First-principles data

α-cristobalite SiO2(101) with 4.9 single silanols per nm², band of the antisymmetric deformation of CH3 bonded to O (6 modes per cell) at the reacting site after the step O-H* + Si(nPr)(OMe)3 → O-Si(OMe)3* + C3H8, 1.6 nm² cell | rev-vdW-DF2 (remark: not checked against measurements; the product may have lower forms) | out-of-plane IR intensity per cell 12 km/mol